DFT results

At the r2SCAN level, rhombohedral CaLa2SiO6 (R-3, No. 148) shows a computed bandgap of 4.72 eV.
According to r2SCAN+rVV10, tetragonal Nb2Ni4Al3Ge3 (I4/mmm, No. 139) (pressure: 20 GPa) has an electronic DOS in a window of about ±0.4 eV centered on the Fermi energy of 0.294 states/eV per atom.
At the LDA level, rhombohedral Hf2TiSe6 (R-3, No. 148) shows an atomic volume of 22.1 Å³ per atom.
According to PBEsol, rhombohedral NaScBi2O6 (R3, No. 146) (+3% (0001) biaxial strain, out-of-plane dimension fixed) has a lowest optical phonon frequency at Γ (imaginary shown as negative) of 98.40 1/cm.
According to PBEsol, RbVOBr3Cl (P1) has an atomic volume of 27.5 Å³ per atom.
At the PBEsol level, InAlO3 (R3m) shows a Hill shear modulus of 88.61 GPa, a Young's modulus E in the Hill approximation of 231.2 GPa, a second-order elastic constant C11 of 303.2 GPa, a second-order elastic constant C12 of 156.5 GPa and a second-order elastic constant C13 of 132.1 GPa.
According to HISS, Cd3Be2SSe4 (R3m) has a computed smallest valence-to-conduction band gap at the same k-point of 2.337 eV and a direction-averaged hole mass mh (harmonic mean) of 0.459 m_e.
According to PBEsol, BaAu2In2 (I4/mmm) has a K0 of 66 GPa.
At the PET-OMAD-S (machine-learned potential) level, cubic Hg3SbS4 (P-43m, No. 215) shows an atomic volume of 27.3 Å³ per atom.
According to PBEsol, trigonal Ga6N2P3As (P3m1, No. 156) ((0001) biaxial strain, ε = +3%) has an atomic volume of 18.3 Å³ per atom.
At the HSE06 level, trigonal Ta2PtAl3 (P3m1, No. 156) shows a ΔEf of -0.32 eV/atom.
According to r2SCAN, V3W2 (I4/mmm) has a lowest optical phonon frequency at Γ (imaginary shown as negative) of 86.00 1/cm.